Computed values

CCSD(T)//ωB97X-D3(BJ) predicts that the gas-phase dissociative ionization e⁻ + TeMe(SMe) → TeMe⁺ + SMe + 2 e⁻ (remark: not checked against measurements) has a thermochemical threshold energy at 0 K of 10.45 eV.
DFT-r2SCAN gives an O atom (bonded to 2 In and 1 Ga; to 2 In, 1 Ga and 1 Zn without the defect; 2.69 Å from the defect) at an O vacancy holding one H (charge +1; as H on metal; the missing O was bonded to 3 In; nearest metals In at 1.9 Å, In at 2.2 Å, In at 2.3 Å, Ga at 2.9 Å and Ga at 3.5 Å) in amorphous InGaZnO4 (cooled at 3 K/ps) (remark: such values missed their lab check; a learned potential made the glass) a quadrupole coupling C_Q of ¹⁷O of 3.98 MHz and a field-gradient asymmetry η of 0.34.